r2SCAN+rVV10 gives a bilayer of WSSe (S-W-Se from the bottom) on MoSSe (Se-Mo-S from the bottom) with its upper layer shifted 7/12 of the cell's long diagonal from AbA AcA stacking (sites lettered from the bottom, anions in capitals, strained to a common lattice, AbA BaB is at 1/3) (remark: not checked against measurements) an energy relative to AbA BaB stacking of 16.74 meV per unit cell, an interlayer spacing between the facing atomic planes of 3.174 Å and an electrostatic potential step (vacuum above minus below) of 9.2 mV.

scalar-relativistic CCSD(T) predicts that the Sr + Mo system (two neutral atoms in free space) (ΔE = E_pair − ΣE_atom, lowest electronic state identified) (remark: not checked against measurements) has an interaction energy (0.4 Å apart) of 4664.9 eV, an interaction energy (0.45 Å apart) of 3341.8 eV, an interaction energy (0.5 Å apart) of 2383.4 eV, an interaction energy (0.6 Å apart) of 1311.9 eV, an interaction energy (0.7 Å apart) of 788.0 eV and an interaction energy (0.8 Å apart) of 494.3 eV.

r2SCAN + Boltzmann transport with a constant mean free path gives pyrite-type SiP2 [Pa-3] (r2SCAN structure) (remark: this method missed its lab check; the mean Hall coefficient's sign depends on the scattering that is assumed; the bands' parts of the mean Hall coefficient nearly cancel, so unequal scattering could change even its sign) an ordinary weak-field Hall coefficient at 295 K (negative if electron-like) of 6.27 ×10⁻¹⁰ m³/C.

DFT (r2SCAN) predicts that an In atom (bonded to 5 O and 1 H; to 5 O without the defect; 1.90 Å from the defect) at interstitial H (charge -1; as H on metal; nearest metals In at 1.8 Å, In at 1.9 Å, Ga at 3.1 Å, Ga at 3.3 Å and In at 3.3 Å) in amorphous multicomponent oxide with In, Ga and Zn cations in a mole ratio of 10:1:1 (remark: such values missed their lab check, which had only other elements; a learned potential made the glass; usually not the lowest form at this charge; includes a lasting rearrangement of the glass) has a quadrupole coupling C_Q of ¹¹⁵In of 144 MHz and a field-gradient asymmetry η of 0.40.